DFT results

## PtNi2 intermetallic, (010)-cut slab, approximately 11 Å thick, with Pd on the outermost Ni sites
DFT-LDA results
density of electronic states g(E) within roughly 0.2 eV on either side of the Fermi level: 1.632 states/eV per atom
electron spin polarization in an energy window around E_F: -49.02 %
maximum spin magnetic moment on a single atom: 0.718 Bohr magnetons